Computed values

Ag2CaCu9 (space group R-3m) by DFT (r2SCAN) => mean Bader charge (Ca) 1.39 e, mean Bader charge (Cu) -0.14 e, mean Bader charge (Ag) -0.05 e
AsBa3Bi (space group Cmmm) by r2SCAN+rVV10 => mean Bader charge (Ba) 1.25 e, mean Bader charge (Bi) -1.84 e, mean Bader charge (As) -1.91 e
C10H4Cl5NO2S (space group P-1) by r2SCAN+rVV10 => mean Bader charge (C) 0.08 e, mean Bader charge (H) 0.10 e, mean Bader charge (O) -0.51 e, mean Bader charge (N) 0.29 e, mean Bader charge (S) 0.40 e, mean Bader charge (Cl) -0.17 e
LaAuAl5 (space group P4/mmm) by DFT (r2SCAN) => mean Bader charge (La) 0.93 e, mean Bader charge (Au) -3.68 e, mean Bader charge (Al) 0.55 e
C7H12N2O2 (space group P-1) by r2SCAN+rVV10 => mean Bader charge (C) 0.53 e, mean Bader charge (H) 0.12 e, mean Bader charge (O) -1.25 e, mean Bader charge (N) -1.31 e
RuSn2Zr6 (space group P-62m) by DFT (r2SCAN) => mean Bader charge (Zr) 1.00 e, mean Bader charge (Ru) -2.48 e, mean Bader charge (Sn) -1.75 e
YAuSnTe3 (space group P21/m) by r2SCAN+rVV10 => mean Bader charge (Y) 1.83 e, mean Bader charge (Au) -0.38 e, mean Bader charge (Sn) 0.78 e, mean Bader charge (Te) -0.74 e
B6C3NbTh2 (space group P6/mmm) by DFT (r2SCAN) => mean Bader charge (Th) 2.14 e, mean Bader charge (Nb) 1.37 e, mean Bader charge (B) 0.24 e, mean Bader charge (C) -2.37 e